DFT results

Calculations on NbPtSn in F-43m with r2SCAN yield a volume per atom of 20.6 Å³ per atom.
Calculations on substitutional S on the Cl site in Si2AsPCl2 in P21 with the study of a defect (r²SCAN+rVV10, against HSE06's band edges, with one trapped carrier's self-interaction removed) yield a mid-gap defect formation energy in the most favourable chemical-potential limit of 1.32 eV.
Calculations on Bi10MnTe7 in P-3m1 with r²SCAN+U+rVV10 yield a total magnetic moment per atom of 0.00 Bohr magnetons per atom.
With r²SCAN+rVV10, we obtain for Mg3Sc6Hf2Te16 in C2/m a B0 of 40 GPa.